Computed values

formula  system  functional  remark  electron work function [eV]
Fe1 Se4 Ta1  isolated sheet  GGA-PBEsol  -  4.8
HfVS4  sheet, on the lattice of HfVSe4  GGA-PBEsol  -  6.0
NiO  sheet, +0.8% uniaxial strain in its plane, at right angles to a shortest lattice vector  GGA-PBE  -  4.9
Nb1 S2 Te2 W1  isolated sheet, ε_biax = -0.5% in plane  GGA-PBEsol  doubtful  4.8
Ir1 O2  isolated sheet, ε_biax = +2% in plane  LDA  -  6.6
S4 Se1 Te3 Zr4  isolated sheet  LDA  -  5.1
S1 Se3 Sn4 Te4  isolated sheet, ε_biax = -1% in plane  BLYP  doubtful  5.1
Mo4 S1 Se1 Te6  isolated sheet, ε_biax = +1.5% in plane  GGA-PBEsol  doubtful  4.8
Mo3ReS8  sheet  r²SCAN  -  4.4
Mo1 Nb1 Te4  isolated sheet, ε_biax = -0.5% in plane  GGA-PBE  -  4.8
Mo1 Se6 Ta1 Zr1  isolated sheet  WC  -  5.1
Hf1 Se2 Te1  isolated sheet, keeping the HfTeS2 lattice  GGA-PBE  doubtful  4.4